With r2SCAN (on a learned potential's structures, which DFT didn't relax again where its forces were small, with any size correction from that potential's own relaxations), we obtain for Sr3Al2O6 [R-3c] (ion: O, by: vacancy, directions: 3) (remark: here with no correction for the supercell's size) a 3D O vacancy migration barrier of 1.20 eV.
With r2SCAN (on a learned potential's structures, which DFT didn't relax again where its forces were small, with any size correction from that potential's own relaxations), we obtain for LuAlO3 [Pnma] a 3D O vacancy migration barrier of 0.74 eV.
With r2SCAN (on a learned potential's structures, which DFT didn't relax again where its forces were small, with any size correction from that potential's own relaxations), we obtain for GdGaO3 (gadolinium orthogallate) [Pnma, No. 62] (remark: here with no correction for the supercell's size) a 3D O vacancy migration barrier of 0.54 eV.
Calculations on rhombohedral lanthanum aluminium oxide (ion: O, by: vacancy, directions: 3) with r2SCAN (on a learned potential's structures, which DFT didn't relax again where its forces were small, with any size correction from that potential's own relaxations) yield a 3D O vacancy migration barrier of 0.76 eV.
With r2SCAN (on a learned potential's structures, which DFT didn't relax again where its forces were small, with any size correction from that potential's own relaxations), we obtain for Sr2Sc2O5 [C2/m] a 3D O vacancy migration barrier of 1.34 eV.
Calculations on ScCrO3 (scandium chromite) [R3c, No. 161] (ion: O, by: vacancy, directions: 3) with r2SCAN (on a learned potential's structures, which DFT didn't relax again where its forces were small, with any size correction from that potential's own relaxations) yield a 3D O vacancy migration barrier of 0.96 eV.
Calculations on CaTa2O6 [Pnma] with r2SCAN (on a learned potential's structures, which DFT didn't relax again where its forces were small, with any size correction from that potential's own relaxations) (remark: here with no correction for the supercell's size) yield a 3D O vacancy migration barrier of 1.33 eV.
With r2SCAN (on a learned potential's structures, which DFT didn't relax again where its forces were small, with any size correction from that potential's own relaxations), we obtain for Ba2HfTiO6 [Fm-3m, No. 225] (ion: O, by: vacancy, directions: 3) a 3D O vacancy migration barrier of 0.83 eV.